Calculated properties

Q: What does BEEF-vdW on rev-vdW-DF2 geometries give for an ordered monolayer of the carboxylic acid C11H5F17O2 (R-COOH → RCOO* + ½ H2, R = 1H,1H,2H,2H-perfluorodecyl) on clean Re(0001) (grafting density 3.81 molecules/nm², 1 per simulation cell) (remark: not checked against measurements)?
A: The monolayer formation energy per molecule from the uncoated substrate and the vapor (negative values favorable) is -1.85 eV and the work function of the bare surface is 5.24 eV.

Task: estimate the optB88-vdW on rev-vdW-DF2 geometries result for an ordered monolayer of the amine C18H39N (R-NH2 → RNH2*, R = octadecyl) on bare rutile GeO₂(110) (grafting density 2.8 molecules/nm², 1 per simulation cell) (remark: not checked against measurements; sensitive to the slab's thickness).
Answer: monolayer formation energy per molecule from the uncoated substrate and the vapor (negative values favorable) -3.90 eV

Q: What does optB88-vdW on rev-vdW-DF2 geometries give for an ordered monolayer of the alkyne C10H18 (Si-H* + R-C≡CH → Si-CH=CHR*, R = octyl) on hydrogen-terminated silicon (110) surface with a single hydrogen atom on every outermost silicon atom (grafting density 4.79 molecules/nm², 2 per simulation cell) (remark: not checked against measurements)?
A: The monolayer formation energy per molecule from the uncoated substrate and the vapor (negative values favorable) is -2.85 eV.

Task: estimate the rev-vdW-DF2 result for an ordered monolayer of the sulfonic acid C6H6O3S (R-SO3H → RSO3* + H*, R = phenyl, H* on a surface anion) on bare tetragonal SrTiO3(001), TiO2-ended (grafting density 3.3 molecules/nm², 1 per simulation cell) (remark: not checked against measurements).
Answer: monolayer formation energy per molecule from the uncoated substrate and the vapor (negative values favorable) -2.91 eV and energy change per unit area on reaction of the gas with the uncoated surface (negative if energy is released) -9.6 eV/nm²

Task: estimate the optB88-vdW on rev-vdW-DF2 geometries result for an ordered monolayer of the amine C4H11N (R-NH2 → RNH2*, R = butyl) on clean MgO(100) (grafting density 3.25 molecules/nm², 2 per simulation cell) (remark: not checked against measurements).
Answer: monolayer formation energy per molecule from the uncoated substrate and the vapor (negative values favorable) -1.12 eV

Q: What does optB88-vdW on rev-vdW-DF2 geometries give for an ordered monolayer of the carboxylic acid C7HF5O2 (R-COOH → RCOO* + ½ H2, R = pentafluorophenyl) on bare Ta(110) (3.26 molecules per nm², 2 per cell) (remark: not checked against measurements; a carboxylate has bent over, and binds through its carbon too)?
A: The monolayer formation energy per molecule from the uncoated substrate and the vapor (negative values favorable) is -4.29 eV.

Task: estimate the BEEF-vdW on rev-vdW-DF2 geometries result for an ordered monolayer of the thiol C10H5F17S (R-SH → RS* + ½ H2, R = 1H,1H,2H,2H-perfluorodecyl) on bare Ni(111) (2.4 molecules per nm², 1 per cell) (remark: not checked against measurements).
Answer: monolayer formation energy per molecule from the uncoated substrate and the vapor (negative values favorable) -2.09 eV and work function of the bare surface 5.27 eV

Task: estimate the rev-vdW-DF2 result for an ordered monolayer of the phosphonic acid C6H6F9O3P (R-PO(OH)2 → RPO3H* + H*, R = 1H,1H,2H,2H-perfluorohexyl, H* on a surface anion) on bare rutile SnO₂(110) (grafting density 3.11 molecules/nm², 2 per simulation cell) (remark: not checked against measurements; sensitive to the slab's thickness; a proton has passed between the heads, so the equation gives their average form).
Answer: monolayer formation energy per molecule from the uncoated substrate and the vapor (negative values favorable) -3.59 eV and energy change per unit area on reaction of the gas with the uncoated surface (negative if energy is released) -11.2 eV/nm²

Task: estimate the rev-vdW-DF2 result for an ordered monolayer of the carboxylic acid C12H25NO2 (R-COOH → RCOO* + ½ H2, R = 11-aminoundecyl) on bare RuAl(110) (5.32 molecules per nm², 2 per cell) (remark: not checked against measurements; r2SCAN+rVV10's magnetism here may be an artefact).
Answer: monolayer formation energy per molecule from the uncoated substrate and the vapor (negative values favorable) -2.36 eV, energy change per unit area on reaction of the gas with the uncoated surface (negative if energy is released) -12.5 eV/nm² and work function of the bare surface 4.94 eV

Task: estimate the rev-vdW-DF2 result for an ordered monolayer of the carboxylic acid C13H10O2 (R-COOH → RCOO* + H*, R = biphenyl-4-yl, H* on a surface anion) on clean GaN(101̄0) (grafting density 2.43 molecules/nm², 2 per simulation cell) (remark: not checked against measurements).
Answer: monolayer formation energy per molecule from the uncoated substrate and the vapor (negative values favorable) -3.97 eV and energy change per unit area on reaction of the gas with the uncoated surface (negative if energy is released) -9.7 eV/nm²

Task: estimate the optB88-vdW on rev-vdW-DF2 geometries result for an ordered monolayer of the alkene C12H7F17 (Ge-H* + R-CH=CH2 → Ge-CH2CH2R*, R = 1H,1H,2H,2H-perfluorodecyl) on hydrogen-terminated germanium (111) surface with a single hydrogen atom on every outermost germanium atom (grafting density 2.41 molecules/nm², 1 per simulation cell) (remark: not checked against measurements).
Answer: monolayer formation energy per molecule from the uncoated substrate and the vapor (negative values favorable) -2.31 eV

Task: estimate the optB88-vdW on rev-vdW-DF2 geometries result for an ordered monolayer of the amine C12H27N (R-NH2 → RNH2*, R = dodecyl) on bare NiAl(110) (3.46 molecules per nm², 2 per cell) (remark: not checked against measurements).
Answer: monolayer formation energy per molecule from the uncoated substrate and the vapor (negative values favorable) -2.15 eV

Q: What does optB88-vdW on rev-vdW-DF2 geometries give for an ordered monolayer of the thiol C2H6S (R-SH → RS* + ½ H2, R = ethyl) on bare Al(111) (4.84 molecules per nm², 1 per cell) (remark: not checked against measurements; a thicker slab binds a little more weakly)?
A: The monolayer formation energy per molecule from the uncoated substrate and the vapor (negative values favorable) is -1.36 eV.

Task: estimate the BEEF-vdW on rev-vdW-DF2 geometries result for an ordered monolayer of the phosphonic acid C12H27O3P (R-PO(OH)2 → RPO3H* + H*, R = dodecyl, H* on a surface anion) on clean AlN(101̄0) (grafting density 3.24 molecules/nm², 1 per simulation cell) (remark: not checked against measurements; protons moved, so the layer isn't quite the equation's product).
Answer: monolayer formation energy per molecule from the uncoated substrate and the vapor (negative values favorable) -7.01 eV

Task: estimate the rev-vdW-DF2 result for an ordered monolayer of the carboxylic acid C11H5F17O2 (R-COOH → RCOO* + H*, R = 1H,1H,2H,2H-perfluorodecyl, H* on a surface anion) on bare monoclinic ZrO₂(001) substrate (grafting density 1.86 molecules/nm², 1 per simulation cell) (remark: not checked against measurements; the surface may rebuild to a lower form; includes a rearrangement of the surface).
Answer: monolayer formation energy per molecule from the uncoated substrate and the vapor (negative values favorable) -3.18 eV and energy change per unit area on reaction of the gas with the uncoated surface (negative if energy is released) -5.9 eV/nm²

Q: What does BEEF-vdW on rev-vdW-DF2 geometries give for an ordered monolayer of the aminosilane C11H19NSi (O-H* + R-SiMe2(NMe2) → O-SiMe2R* + HNMe2, R = benzyl) on β-Si₃N₄(0001) with OH at 6.0 × 10¹⁴ cm⁻² and NH at 6.0 × 10¹⁴ cm⁻² (grafting density 2 molecules/nm², 1 per simulation cell) (remark: not checked against measurements; the uncoated surface has a lower, rebuilt form)?
A: The monolayer formation energy per molecule from the uncoated substrate and the vapor (negative values favorable) is -1.22 eV.

Q: What does optB88-vdW on rev-vdW-DF2 geometries give for an ordered monolayer of the aminosilane C16H37NSi (O-H* + R-SiMe2(NMe2) → O-SiMe2R* + HNMe2, R = dodecyl) on hydroxylated m-HfO₂(1̄11) surface, 2.3 terminal OH groups and 2.3 bridging OH groups per nm² (grafting density 2.29 molecules/nm², 1 per simulation cell) (remark: not checked against measurements)?
A: The monolayer formation energy per molecule from the uncoated substrate and the vapor (negative values favorable) is -2.33 eV.

Q: What does BEEF-vdW on rev-vdW-DF2 geometries give for an ordered monolayer of the sulfonic acid C12H26O3S (R-SO3H → RSO3* + H*, R = dodecyl, H* on a surface anion) on hexagonal La₂O₃, clean (0001) surface (grafting density 3.74 molecules/nm², 2 per simulation cell) (remark: not checked against measurements; includes a rearrangement of the surface)?
A: The monolayer formation energy per molecule from the uncoated substrate and the vapor (negative values favorable) is -3.34 eV.

Q: What does BEEF-vdW on rev-vdW-DF2 geometries give for an ordered monolayer of the carboxylic acid C19H38O2 (R-COOH → RCOO* + ½ H2, R = octadecyl) on clean Pd(111) (grafting density 5.09 molecules/nm², 1 per simulation cell) (remark: not checked against measurements; r2SCAN+rVV10's magnetism here may be an artefact)?
A: The monolayer formation energy per molecule from the uncoated substrate and the vapor (negative values favorable) is -0.87 eV and the work function of the bare surface is 5.48 eV.

Task: estimate the r2SCAN+rVV10 on rev-vdW-DF2 geometries result for an ordered monolayer of the carboxylic acid C7H5F9O2 (R-COOH → RCOO* + ½ H2, R = 1H,1H,2H,2H-perfluorohexyl) on clean Rh(111) (grafting density 3.22 molecules/nm², 2 per simulation cell) (remark: not checked against measurements).
Answer: monolayer formation energy per molecule from the uncoated substrate and the vapor (negative values favorable) -1.54 eV and work function of the bare surface 5.25 eV

Task: estimate the BEEF-vdW on rev-vdW-DF2 geometries result for an ordered monolayer of the amine C10H6F17N (R-NH2 → RNH2*, R = 1H,1H,2H,2H-perfluorodecyl) on clean (11̄02) facet of α-phase Al₂O₃ (grafting density 3.08 molecules/nm², 3 per simulation cell) (remark: not checked against measurements).
Answer: monolayer formation energy per molecule from the uncoated substrate and the vapor (negative values favorable) -2.27 eV

Task: estimate the BEEF-vdW on rev-vdW-DF2 geometries result for an ordered monolayer of C6H6O (R-OH → RO* + ½ H2, R = phenyl) on clean Ag(111) (grafting density 4.63 molecules/nm², 2 per simulation cell) (remark: not checked against measurements).
Answer: monolayer formation energy per molecule from the uncoated substrate and the vapor (negative values favorable) 0.08 eV and work function of the bare surface 4.65 eV

Task: estimate the BEEF-vdW on rev-vdW-DF2 geometries result for an ordered monolayer of the carboxylic acid C7H5F9O2 (R-COOH → RCOO* + ½ H2, R = 1H,1H,2H,2H-perfluorohexyl) on bare Ir(111) (3.14 molecules per nm², 2 per cell) (remark: not checked against measurements; a thicker slab probably binds a little more strongly).
Answer: monolayer formation energy per molecule from the uncoated substrate and the vapor (negative values favorable) -0.91 eV

Task: estimate the BEEF-vdW on rev-vdW-DF2 geometries result for an ordered monolayer of C6H6O (R-OH → RO* + H*, R = phenyl, H* on a surface anion) on bare ZnO(101̄0) in the wurtzite structure (grafting density 2.39 molecules/nm², 2 per simulation cell) (remark: not checked against measurements).
Answer: monolayer formation energy per molecule from the uncoated substrate and the vapor (negative values favorable) -1.73 eV

Q: What does BEEF-vdW on rev-vdW-DF2 geometries give for an ordered monolayer of the carboxylic acid C19H38O2 (R-COOH → RCOO* + ½ H2, R = octadecyl) on clean Pt(111) (grafting density 5 molecules/nm², 1 per simulation cell) (remark: not checked against measurements)?
A: The monolayer formation energy per molecule from the uncoated substrate and the vapor (negative values favorable) is -0.85 eV and the work function of the bare surface is 5.92 eV.

Task: estimate the rev-vdW-DF2 result for an ordered monolayer of the sulfonic acid C8H18O3S (R-SO3H → RSO3* + H*, R = octyl, H* on a surface anion) on bare rutile TiO₂(110) (grafting density 5.23 molecules/nm², 2 per simulation cell) (remark: not checked against measurements; sensitive to the slab's thickness; not every molecule is bonded to the surface; protons moved, so the layer isn't quite the equation's product).
Answer: monolayer formation energy per molecule from the uncoated substrate and the vapor (negative values favorable) -2.07 eV and energy change per unit area on reaction of the gas with the uncoated surface (negative if energy is released) -10.8 eV/nm²

Task: estimate the r2SCAN+rVV10 on rev-vdW-DF2 geometries result for an ordered monolayer of the phosphonic acid C2H7O3P (R-PO(OH)2 → RPO3H* + ½ H2, R = ethyl) on clean Au(111) (grafting density 3.43 molecules/nm², 1 per simulation cell) (remark: not checked against measurements; without the herringbone reconstruction).
Answer: monolayer formation energy per molecule from the uncoated substrate and the vapor (negative values favorable) -0.64 eV and work function of the bare surface 5.26 eV

Task: estimate the BEEF-vdW on rev-vdW-DF2 geometries result for an ordered monolayer of the phosphonic acid C4H11O3P (R-PO(OH)2 → RPO3H* + ½ H2, R = butyl) on clean Ru(101̄0) (grafting density 4.36 molecules/nm², 1 per simulation cell) (remark: not checked against measurements).
Answer: monolayer formation energy per molecule from the uncoated substrate and the vapor (negative values favorable) -2.21 eV and work function of the bare surface 4.96 eV

Task: estimate the r2SCAN+rVV10 on rev-vdW-DF2 geometries result for an ordered monolayer of the alcohol C10H5F17O (R-OH → RO* + ½ H2, R = 1H,1H,2H,2H-perfluorodecyl) on clean W(110) (grafting density 2.36 molecules/nm², 1 per simulation cell) (remark: not checked against measurements).
Answer: monolayer formation energy per molecule from the uncoated substrate and the vapor (negative values favorable) -2.49 eV and work function of the bare surface 5.00 eV

Task: estimate the rev-vdW-DF2 result for an ordered monolayer of the phosphonic acid C12H27O3P (R-PO(OH)2 → RPO3H* + H*, R = dodecyl, H* on a surface anion) on clean RuO₂(110) (grafting density 3.4 molecules/nm², 2 per simulation cell) (remark: not checked against measurements; r2SCAN+rVV10's magnetism here may be an artefact; a proton has passed between the heads, so the equation gives their average form; without spin, though the layer may be magnetic).
Answer: monolayer formation energy per molecule from the uncoated substrate and the vapor (negative values favorable) -3.92 eV and energy change per unit area on reaction of the gas with the uncoated surface (negative if energy is released) -13.3 eV/nm²

Q: What does optB88-vdW on rev-vdW-DF2 geometries give for an ordered monolayer of the carboxylic acid C5H10O2 (R-COOH → RCOO* + ½ H2, R = butyl) on clean Ti(0001) (grafting density 5.39 molecules/nm², 2 per simulation cell) (remark: not checked against measurements; r2SCAN+rVV10's magnetism here may be an artefact; a carboxylate has bent over, and binds through its carbon too; without spin, though the layer may be magnetic)?
A: The monolayer formation energy per molecule from the uncoated substrate and the vapor (negative values favorable) is -5.02 eV.

Task: estimate the BEEF-vdW on rev-vdW-DF2 geometries result for an ordered monolayer of the phosphonic acid C4H11O3P (R-PO(OH)2 → RPO3H* + ½ H2, R = butyl) on clean TiC(100) (grafting density 3.57 molecules/nm², 1 per simulation cell) (remark: not checked against measurements).
Answer: monolayer formation energy per molecule from the uncoated substrate and the vapor (negative values favorable) -1.57 eV and work function of the bare surface 4.65 eV